DFT results

At the PBEsol level, GaInAlP3 (space group Pm) (1 + 1 superlattice) shows a mean nearest-neighbour (NN) distance of indium for a coordination number of 4 of 2.512 Å and a mean nearest-neighbour (NN) distance of aluminum for a coordination number of 4 of 2.369 Å. According to PBE, GaInPAs (space group Pm) (2 + 2 superlattice) has a mean nearest-neighbour (NN) distance of indium for a coordination number of 4 of 2.600 Å and a mean nearest-neighbour (NN) distance of gallium for a coordination number of 4 of 2.470 Å. According to PBE, InAlGa2Sb4 (space group Pmm2) (2 + 2 superlattice) has a mean nearest-neighbour (NN) distance of indium for a coordination number of 4 of 2.839 Å.